Calculated properties

crystal  case  method  largest interstitial site radius, taken to the nearest atomic centre rather than the atom's surface [angstrom]
(133) twin in C54 TiSi2  a < b < c  r2SCAN  1.80